4H-SiC in P63mc, Mg on Si's site next to vanadium (V, which isn't a vacancy) on Si's site, 4H polytype, charge 0, spin 1/2, on the hexagonal site of Si and the quasi-cubic site of Si, about C1 symmetry, nucleus: V with 4 C at 1.82 to 1.94 Å, part of the defect, 4.98 Å from the atom with the most spin | r2SCAN on HSE06 geometries (remark: transition-metal guests' couplings missed their lab check) | Fermi contact contribution to the ⁵¹V hyperfine coupling: 2.16 MHz | axial anisotropy (A_∥ − A_iso)/2 of the ⁵¹V hyperfine tensor: -0.66 MHz